Simulation summary

- Ag3Sn, (100) film, about 7 Å thick, with Ni for the outermost Ag: PBE work function 4.3 eV
- Pt$_{2}$Ni$_{3}$, slab cut parallel to the (100) plane, film thickness ~8 Å, {211}-oriented with respect to the parent cubic axes, Mn in place of the outermost Pt: PBE work function 4.3 eV
- tetragonal indium bismuthide(100) slab (P4/nmm), 9.8 Å thick film: PBEsol work function 4.1 eV
- Mg3Cd, (0001) film, about 10 Å thick, with Pb for the outermost Cd: WC work function 3.4 eV
- monoclinic NbMo$_{2}$S$_{3}$Se$_{3}$ (Cm), atomically thin sheet, 2L: PBE+D3(BJ) (remark: doubtful) work function 5.5 eV
- RuO2 (Pa-3), (001) surface, 7.2 Å film: PBEsol work function 5.1 eV [measured: RuO2 (tetragonal, P42/mnm): work function = 5.2 eV]
- rhombohedral TiNiSi$_{4}$(11$\bar{2}$0) slab (R$\bar{3}$m), 7.3 Å thick film: PBEsol work function 4.6 eV
- monoclinic PdTeSe(010) slab (P2$_{1}$/c), 6.4 Å thick film: r2SCAN work function 5.1 eV
- orthorhombic TiNiGe(100) slab (Pnma), 9.3 Å thick film: PBEsol work function 3.0 eV
- rhombohedral GeSb$_{2}$Se$_{4}$ (R3m), atomically thin sheet, 2L: rev-vdW-DF2 (remark: doubtful) work function 4.7 eV
- monoclinic Zr$_{2}$GeSi$_{3}$(001) slab (C2/m), 14.9 Å thick film: PBE work function 4.2 eV
- tetragonal PdAu$_{2}$(001) slab (I4/mmm), 12.1 Å thick film: PBE work function 5.1 eV